Calculated properties

Formula, Symmetry, Functional, Remark, Result
cubic NiV₆Ge, No. 200, r²SCAN, "metallic, and in good metals electrons carry most of the heat", ratio of bulk modulus to shear modulus 2.05; longitudinal elastic wave velocity (v_l) 6.85 km s⁻¹; transverse speed of sound 3.72 km s⁻¹; mean acoustic wave velocity 4.16 km s⁻¹; Debye temperature θ_D 527 K; minimum phonon thermal conductivity 1.4 W/(m·K)
tetragonal Ir₂TiZrCa, No. 119, r²SCAN, -, imaginary part of the dielectric constant due to interband transitions at 3 eV 11; imaginary part of the dielectric constant due to interband transitions at 5 eV 13
RbV3O8, P21/m, r²SCAN, -, main component V_zz of the EFG tensor at Rb -4.85 ×10²¹ V/m²; quadrupole asymmetry parameter for rubidium 0.64; magnitude of e²qQ/h at the Rb site 15.7 MHz; highest pure quadrupole resonance frequency of rubidium 8.34 MHz
monoclinic SnLiCsSe₂, No. 12, r2SCAN+rVV10, -, m_h at 5° to [100] 0.66 m_e; m_h* along b 3.0 m_e; hole effective mass at 5° from the c* axis 8.6 m_e